DFT results

According to r2SCAN+rVV10, C$_{15}$H$_{13}$Br$_{2}$MnN$_{3}$ (No. 2) has a rate of change of the band gap with pressure of -70.7 meV/GPa, a calculated volumetric deformation potential of the energy gap of 0.92 eV, a calculated derivative of the smallest direct gap with respect to ln V of 0.89 eV, a log-log slope of magnetic moment versus volume of 0.01 and a bulk modulus under hydrostatic loading of 13.0 GPa. According to r2SCAN, Na$_{4}$Ga$_{3}$Si$_{3}$O$_{12}$Br (No. 218) has a rate of change of the band gap with pressure of 70.1 meV/GPa, a calculated volumetric deformation potential of the energy gap of -4.25 eV, a calculated derivative of the smallest direct gap with respect to ln V of -4.25 eV and a bulk modulus under hydrostatic loading of 60.6 GPa. At the r2SCAN+U level, inverse trirutile Mn$_{2}$TeO$_{6}$ (No. 136) shows a rate of change of the band gap with pressure of -19.7 meV/GPa, a calculated volumetric deformation potential of the energy gap of 3.34 eV, a calculated derivative of the smallest direct gap with respect to ln V of 3.47 eV, a log-log slope of magnetic moment versus volume of 0.22 and a bulk modulus under hydrostatic loading of 170 GPa. At the r2SCAN level, TlAgSe (No. 62) shows a rate of change of the band gap with pressure of -9.6 meV/GPa, a calculated volumetric deformation potential of the energy gap of 0.42 eV and a bulk modulus under hydrostatic loading of 43.8 GPa. According to r2SCAN+rVV10, Ba$_{3}$Al$_{3}$P$_{5}$ (No. 167) has a rate of change of the band gap with pressure of -27.0 meV/GPa, a calculated volumetric deformation potential of the energy gap of 1.22 eV, a calculated derivative of the smallest direct gap with respect to ln V of 0.84 eV and a bulk modulus under hydrostatic loading of 45.2 GPa. At the r2SCAN level, La$_{2}$O(CN$_{2}$)$_{2}$ (No. 15) shows a rate of change of the band gap with pressure of 3.5 meV/GPa, a calculated volumetric deformation potential of the energy gap of -0.34 eV, a calculated derivative of the smallest direct gap with respect to ln V of -0.59 eV and a bulk modulus under hydrostatic loading of 98.4 GPa. According to r2SCAN, Ca$_{2}$AgF$_{6}$ (No. 2) has a rate of change of the band gap with pressure of -47.7 meV/GPa, a calculated volumetric deformation potential of the energy gap of 3.28 eV, a calculated derivative of the smallest direct gap with respect to ln V of 2.64 eV, a log-log slope of magnetic moment versus volume of 0.15 and a bulk modulus under hydrostatic loading of 68.8 GPa. At the r2SCAN level, monoclinic CuLu$_2$B$_4$O$_{10}$ (P2$_1$/c) shows a rate of change of the band gap with pressure of -7.4 meV/GPa, a calculated volumetric deformation potential of the energy gap of 1.53 eV, a calculated derivative of the smallest direct gap with respect to ln V of 1.48 eV, a log-log slope of magnetic moment versus volume of 0.09 and a bulk modulus under hydrostatic loading of 207 GPa. According to r2SCAN, alpha-Sn2P2O7 (P21/c) has a rate of change of the band gap with pressure of -207 meV/GPa, a calculated volumetric deformation potential of the energy gap of 4.56 eV, a calculated derivative of the smallest direct gap with respect to ln V of 4.94 eV and a bulk modulus under hydrostatic loading of 22.0 GPa. At the r2SCAN+rVV10 level, KHgI$_{3}$·H$_{2}$O (No. 33) shows a rate of change of the band gap with pressure of -88.1 meV/GPa, a calculated volumetric deformation potential of the energy gap of 1.13 eV, a calculated derivative of the smallest direct gap with respect to ln V of 1.13 eV and a bulk modulus under hydrostatic loading of 12.9 GPa. According to r2SCAN+U, ZnMnTeO$_{6}$ (No. 163) has a rate of change of the band gap with pressure of 13.1 meV/GPa, a calculated volumetric deformation potential of the energy gap of -1.87 eV, a calculated derivative of the smallest direct gap with respect to ln V of -1.83 eV, a log-log slope of magnetic moment versus volume of 0.29 and a bulk modulus under hydrostatic loading of 143 GPa. At the r2SCAN+rVV10 level, M-SbOF shows a rate of change of the band gap with pressure of -91.2 meV/GPa, a calculated volumetric deformation potential of the energy gap of 2.50 eV, a calculated derivative of the smallest direct gap with respect to ln V of 2.50 eV and a bulk modulus under hydrostatic loading of 27.4 GPa. According to r2SCAN+rVV10, C$_{6}$H$_{16}$Br$_{4}$N$_{2}$Pb (No. 14) has a rate of change of the band gap with pressure of -43.7 meV/GPa, a calculated volumetric deformation potential of the energy gap of 0.62 eV, a calculated derivative of the smallest direct gap with respect to ln V of 0.62 eV and a bulk modulus under hydrostatic loading of 14.2 GPa. At the r2SCAN+rVV10 level, RhPS$_{4}$ (No. 2) shows a rate of change of the band gap with pressure of -59.2 meV/GPa, a calculated volumetric deformation potential of the energy gap of 0.93 eV, a calculated derivative of the smallest direct gap with respect to ln V of 0.72 eV and a bulk modulus under hydrostatic loading of 15.7 GPa. At the r2SCAN+rVV10 level, stibnite Sb$_{2}$S$_{3}$ shows a rate of change of the band gap with pressure of -48.7 meV/GPa, a calculated volumetric deformation potential of the energy gap of 1.23 eV and a bulk modulus under hydrostatic loading of 25.1 GPa. When it is measured, the pressure slope of the gap is -70 meV/GPa and the bulk modulus is 26.9 GPa. At the r2SCAN+rVV10 level, C$_{12}$H$_{12}$Br$_{2}$CdN$_{2}$ (No. 15) shows a rate of change of the band gap with pressure of -210 meV/GPa, a calculated volumetric deformation potential of the energy gap of 2.82 eV, a calculated derivative of the smallest direct gap with respect to ln V of 2.82 eV and a bulk modulus under hydrostatic loading of 13.4 GPa. According to r2SCAN, BaPdPtO$_{6}$ (No. 149) has a rate of change of the band gap with pressure of -2.4 meV/GPa, a calculated volumetric deformation potential of the energy gap of 0.22 eV, a calculated derivative of the smallest direct gap with respect to ln V of 0.08 eV, a log-log slope of magnetic moment versus volume of 0.31 and a bulk modulus under hydrostatic loading of 89.1 GPa. According to r2SCAN, Cu4TiSe4 (I-42m) has a rate of change of the band gap with pressure of 0.0 meV/GPa, a calculated volumetric deformation potential of the energy gap of 0.00 eV, a calculated derivative of the smallest direct gap with respect to ln V of -0.89 eV and a bulk modulus under hydrostatic loading of 69.1 GPa. At the r2SCAN+rVV10 level, CsAlCl$_{4}$ (No. 62) shows a rate of change of the band gap with pressure of 120 meV/GPa, a calculated volumetric deformation potential of the energy gap of -1.61 eV, a calculated derivative of the smallest direct gap with respect to ln V of -1.61 eV and a bulk modulus under hydrostatic loading of 13.4 GPa. At the r2SCAN level, Y$_{3}$TaO$_{7}$ (No. 63) shows a rate of change of the band gap with pressure of -0.5 meV/GPa, a calculated volumetric deformation potential of the energy gap of 0.09 eV, a calculated derivative of the smallest direct gap with respect to ln V of 1.22 eV and a bulk modulus under hydrostatic loading of 172 GPa. According to r2SCAN+rVV10, (C6H4O2)(C6I2F4) (P-1) has a rate of change of the band gap with pressure of -144 meV/GPa, a calculated volumetric deformation potential of the energy gap of 1.64 eV, a calculated derivative of the smallest direct gap with respect to ln V of 0.90 eV and a bulk modulus under hydrostatic loading of 11.4 GPa. At the r2SCAN level, Li$_{4}$WO$_{5}$ (No. 2) shows a rate of change of the band gap with pressure of 5.6 meV/GPa, a calculated volumetric deformation potential of the energy gap of -0.52 eV, a calculated derivative of the smallest direct gap with respect to ln V of -0.06 eV and a bulk modulus under hydrostatic loading of 92.5 GPa. According to r2SCAN+U, Ba$_{2}$CoB$_{6}$O$_{12}$ (No. 148) has a rate of change of the band gap with pressure of -9.8 meV/GPa, a calculated volumetric deformation potential of the energy gap of 0.63 eV, a calculated derivative of the smallest direct gap with respect to ln V of 0.60 eV, a log-log slope of magnetic moment versus volume of -0.01 and a bulk modulus under hydrostatic loading of 63.9 GPa. According to r2SCAN, Mg2GeO4 (Fd-3m) has a rate of change of the band gap with pressure of 43.2 meV/GPa, a calculated volumetric deformation potential of the energy gap of -7.66 eV, a calculated derivative of the smallest direct gap with respect to ln V of -7.66 eV and a bulk modulus under hydrostatic loading of 177 GPa. Experimentally, it has a bulk modulus of 179 GPa (spinel, single crystal, 298 K, adiabatic).